Computed values

Within r2SCAN+rVV10 shifted to the HSE06 gap, PtSO4 (Cc) is found to have a n∞ of 1.87, a high-frequency dielectric constant ε∞ of 3.48, an index of refraction n for 589 nm light of 1.91, a long-wavelength birefringence of 0.173, a refractive-index anisotropy at 589 nm of 0.199 and an Abbe coefficient of 29.
cubic Cl6Cs2KLu (Fm-3m, No. 225) was studied in r2SCAN+rVV10 shifted to the HSE06 gap, where its n∞ equals 1.65, its high-frequency dielectric constant ε∞ equals 2.72, its index of refraction n for 589 nm light equals 1.67, its Abbe coefficient equals 45, its direct absorption onset at α = 1 μm⁻¹ equals 6.81 eV and its calculated onset–gap separation (E_onset − E_gap) equals 0.15 eV.
RbNaIrCl6 (P312) was studied in r2SCAN+rVV10 shifted to the HSE06 gap, where its n∞ equals 1.86, its high-frequency dielectric constant ε∞ equals 3.46, its index of refraction n for 589 nm light equals 1.87, its long-wavelength birefringence equals 0.096, its refractive-index anisotropy at 589 nm equals 0.260 and its direct absorption onset at α = 1 μm⁻¹ equals 1.49 eV.
Within r2SCAN shifted to the HSE06 gap, tetragonal NaPZn (P4/nmm, No. 129) is found to have a n∞ of 2.79, a high-frequency dielectric constant ε∞ of 7.77, an index of refraction n for 589 nm light of 3.10, a long-wavelength birefringence of 0.146, a refractive-index anisotropy at 589 nm of 0.241 and a direct absorption onset at α = 1 μm⁻¹ of 2.29 eV.
SrTaO2N (Cc) was studied in r2SCAN shifted to the HSE06 gap, where its n∞ equals 2.40, its high-frequency dielectric constant ε∞ equals 5.75, its index of refraction n for 589 nm light equals 2.57, its long-wavelength birefringence equals 0.290, its refractive-index anisotropy at 589 nm equals 0.426 and its direct absorption onset at α = 1 μm⁻¹ equals 2.50 eV.
Within r2SCAN+rVV10 shifted to the HSE06 gap, Cs3Sn2Br5Cl2 (I4/mmm) is found to have a n∞ of 2.21, a high-frequency dielectric constant ε∞ of 4.89, an index of refraction n for 589 nm light of 2.45, a long-wavelength birefringence of 0.348, a refractive-index anisotropy at 589 nm of 0.468 and a direct absorption onset at α = 1 μm⁻¹ of 1.30 eV.
rhombohedral AtLaNa2O6 (R-3, No. 148) was studied in r2SCAN shifted to the HSE06 gap, where its n∞ equals 1.95, its high-frequency dielectric constant ε∞ equals 3.78, its index of refraction n for 589 nm light equals 2.02, its long-wavelength birefringence equals 0.003, its refractive-index anisotropy at 589 nm equals 0.002 and its Abbe coefficient equals 13.
Within r2SCAN shifted to the HSE06 gap, monoclinic AcBeCeN3 (P2_1/m, No. 11) is found to have a n∞ of 2.78, a high-frequency dielectric constant ε∞ of 7.76, an index of refraction n for 589 nm light of 3.32, a long-wavelength birefringence of 0.155, a refractive-index anisotropy at 589 nm of 0.328 and a direct absorption onset at α = 1 μm⁻¹ of 1.95 eV.